Computed values

ScSb3Se3Te3 (space group Pm)
functional: BEEF-vdW
formation energy: -0.49 eV/atom

tetragonal C3Si2 (space group I4_1/amd)
functional: PBEsol
formation energy: 0.60 eV/atom